crystal & symmetry & method & result & observed \\
\hline
AlZr8N7 & P63/mmc & r2SCAN & density 6.75 g/cc; decomposition energy (negative if stable) 20 meV/atom; cohesive energy Ec 6.92 eV atom⁻¹; density of states at the Fermi level 0.23 per eV per atom & - \\
Mn2Au & I4/mmm & r2SCAN & density 10.88 g/cc; decomposition energy (negative if stable) -74 meV/atom; cohesive energy Ec 3.64 eV atom⁻¹; density of states at the Fermi level 0.24 per eV per atom & - \\
CuO & P42/m & r2SCAN+U & density 6.58 g/cc; decomposition energy (negative if stable) 48 meV/atom & CuO (C2/c): density = 6.4 g/cm³ (293 to 298 K) \\
Li2PtAg2 & R-3m & rev-vdW-DF2 & density 9.24 g/cc; decomposition energy (negative if stable) 45 meV/atom; density of states at the Fermi level 0.29 per eV per atom & - \\
ZrSiTe (zirconium silicon telluride) & P4/nmm & r2SCAN+D4 & density 6.05 g/cc; decomposition energy (negative if stable) -41 meV/atom; density of states at the Fermi level 0.22 per eV per atom & density = 6.309 g/cm³ (tetragonal, X-ray density from lattice parameters) \\
Hf2Fe3Co & P63/mmc & r2SCAN & density 11.22 g/cc; decomposition energy (negative if stable) 28 meV/atom; cohesive energy Ec 5.50 eV atom⁻¹; density of states at the Fermi level 0.59 per eV per atom & - \\
BaBe2S3 & Cmcm & r2SCAN & density 3.46 g/cc; decomposition energy (negative if stable) 14 meV/atom; cohesive energy Ec 4.69 eV atom⁻¹ & - \\
VTcSi & P-62m & r2SCAN & density 7.31 g/cc; decomposition energy (negative if stable) 67 meV/atom; cohesive energy Ec 5.76 eV atom⁻¹; density of states at the Fermi level 0.44 per eV per atom & - \\
Sc2TaAs2N & P63/mmc & r2SCAN+rVV10 & density 7.50 g/cc; cohesive energy Ec 5.89 eV atom⁻¹; density of states at the Fermi level 0.32 per eV per atom & - \\
Cd7In6Si4As16 & I-43m & r2SCAN+rVV10 & density 5.51 g/cc; decomposition energy (negative if stable) 99 meV/atom; cohesive energy Ec 2.98 eV atom⁻¹; density of states at the Fermi level 0.10 per eV per atom & - \\
C15 ZrMo2 & Fd-3m & r2SCAN & density 8.58 g/cc; decomposition energy (negative if stable) -106 meV/atom; cohesive energy Ec 5.78 eV atom⁻¹; density of states at the Fermi level 0.50 per eV per atom & density = 8605 kg/m³, or 8.605 g/cm³ (C15 Laves, polycrystal, theoretical density from lattice constant, XRD) \\
YB2C3 & Cmmm & r2SCAN & density 3.98 g/cc; decomposition energy (negative if stable) 56 meV/atom; cohesive energy Ec 6.94 eV atom⁻¹; density of states at the Fermi level 0.15 per eV per atom & - \\
Os3O6Br4 & Pmmm & r2SCAN+rVV10 & density 6.88 g/cc; decomposition energy (negative if stable) 41 meV/atom; cohesive energy Ec 4.51 eV atom⁻¹; density of states at the Fermi level 0.49 per eV per atom & - \\
(SF3)(BF4) & Pnma & r2SCAN+rVV10 & density 2.64 g/cc; decomposition energy (negative if stable) -36 meV/atom; cohesive energy Ec 4.08 eV atom⁻¹ & - \\
CrTiO3 & C2 & r2SCAN+U & density 4.77 g/cc; decomposition energy (negative if stable) 32 meV/atom & - \\
Tm3S4 & I4/mmm & r2SCAN+rVV10 & density 6.83 g/cc; decomposition energy (negative if stable) 34 meV/atom; density of states at the Fermi level 0.21 per eV per atom & - \\
MgCoB4 & Cmmm & r2SCAN & density 4.16 g/cc; decomposition energy (negative if stable) 8 meV/atom; cohesive energy Ec 5.44 eV atom⁻¹; density of states at the Fermi level 0.13 per eV per atom & - \\
Tb8P2S7 & P-31m & r2SCAN & density 6.63 g/cc; decomposition energy (negative if stable) 2 meV/atom; density of states at the Fermi level 0.28 per eV per atom & - \\
CaHgO2 & R-3m & r2SCAN & density 6.56 g/cc; cohesive energy Ec 3.98 eV atom⁻¹ & - \\
LiP3 & P1 & r2SCAN & density 1.99 g/cc; decomposition energy (negative if stable) 52 meV/atom; cohesive energy Ec 3.26 eV atom⁻¹ & - \\
ScGaO3 & R3c & r2SCAN & density 5.10 g/cc; decomposition energy (negative if stable) 57 meV/atom; cohesive energy Ec 5.99 eV atom⁻¹ & - \\
CoRuSi2 & R3 & r2SCAN & density 7.47 g/cc; decomposition energy (negative if stable) 18 meV/atom; cohesive energy Ec 5.64 eV atom⁻¹; density of states at the Fermi level 0.08 per eV per atom & - \\
LuY2ScGa2Sb2O14 & C2/m & r2SCAN & density 6.49 g/cc; cohesive energy Ec 5.83 eV atom⁻¹ & - \\
Pr2MgNiO6 & P21/m & r2SCAN & density 6.72 g/cc; decomposition energy (negative if stable) 41 meV/atom & - \\